Simulation summary

A nanosheet of monoclinic TaWS₃Se in Cm (number of layers: 3) was studied in r2SCAN+D3(BJ), where its cleavage energy Ecl equals 0.50 J/m².

A nanosheet of trigonal Ge₂Sb₂Se₅ in P3̄m1 (number of layers: 2) was studied in r2SCAN+rVV10, where its cleavage energy Ecl equals 0.31 J/m².

Within rVV10, a nanosheet of orthorhombic NaH₃O₂ in Pbca (number of layers: 2) is found to have a cleavage energy Ecl of 0.41 J/m².

Within HSE06+D3, a sheet of Pt2SSe3 in Pm (2 layers) is found to have a cleavage energy Ecl of 0.37 J/m².

A sheet of Hf2S3Se in Pm (3 layers) was studied in rVV10, where its cleavage energy Ecl equals 0.39 J/m².

Within r2SCAN+D3(BJ), a nanosheet of trigonal YSiTe₃ in P3̄1m (1-layer slab) is found to have a cleavage energy Ecl of 0.26 J/m².

Within PET-OMAD-S+D3(BJ) (machine-learned potential), a sheet of Mo3S2Se3Te in Cm (1 layer) is found to have a cleavage energy Ecl of 0.92 J/m².

A sheet of MgTe in R-3m (4 layers) was studied in PET-MAD-S 1.6+D3(BJ) (machine-learned potential), where its cleavage energy Ecl equals 0.20 J/m².

Within HSE06+D3, a nanosheet of monoclinic ordered PtS₁.₅Se₀.₅ in P2₁/m (1-layer slab) is found to have a cleavage energy Ecl of 0.32 J/m².

A nanosheet of monoclinic Tl₅InS₄ in C2/m (1-layer slab) was studied in r2SCAN+rVV10, where its cleavage energy Ecl equals 0.44 J/m².

A sheet of HfSe3 in P21/m (3 layers) was studied in HSE06+D3, where its cleavage energy Ecl equals 0.27 J/m².

Within LDA+U, a nanosheet of trigonal FePb₂C₆N₆ in P3̄ (1-layer slab) (remark: doubtful) is found to have a cleavage energy Ecl of 0.63 J/m².

Within PET-MAD-S 1.6+D3(BJ) (machine-learned potential), a sheet of RhSbSe4 in C2/m (4 layers) is found to have a cleavage energy Ecl of 0.40 J/m².

Within rVV10, a nanosheet of monoclinic WSeTe in C2/m (number of layers: 4) is found to have a cleavage energy Ecl of 0.44 J/m².

Within PET-OMat-S+D3(BJ) (machine-learned potential), a nanosheet of monoclinic TiS₂I₂ in C2/m (number of layers: 2) is found to have a cleavage energy Ecl of 0.27 J/m².

Within LDA, a nanosheet of monoclinic ScBiSb₂Se₆ in Cm (number of layers: 2) is found to have a cleavage energy Ecl of 0.28 J/m².

A nanosheet of monoclinic Ta₄WSe₁₀ in Cm (1-layer slab) was studied in rVV10, where its cleavage energy Ecl equals 0.47 J/m².

Within vdW-DF2, a nanosheet of rhombohedral NbS₂ in R3m (number of layers: 2) is found to have a cleavage energy Ecl of 0.41 J/m².

A nanosheet of trigonal Li₂TeCl₆ in P3̄1m (number of layers: 3) was studied in r2SCAN+D3(BJ)-ATM, where its cleavage energy Ecl equals 0.16 J/m².

A nanosheet of orthorhombic AuInTe₂ in Pccm (1-layer slab) was studied in rVV10, where its cleavage energy Ecl equals 0.39 J/m².

A nanosheet of rhombohedral GeBi₂S₂Te₂ in R3m (number of layers: 2) was studied in r2SCAN+rVV10, where its cleavage energy Ecl equals 0.47 J/m².

Within r2SCAN+D3(BJ), a nanosheet of monoclinic Nb₂Sn₃S₇Se₃ in Cm (1-layer slab) is found to have a cleavage energy Ecl of 0.31 J/m².

A nanosheet of orthorhombic GaAlS₃ in Cmc2₁ (number of layers: 2) was studied in rVV10, where its cleavage energy Ecl equals 0.36 J/m².

A nanosheet of monoclinic SnI₂O₆F₂ in P2₁ (1-layer slab) was studied in r2SCAN+D3(BJ), where its cleavage energy Ecl equals 0.43 J/m².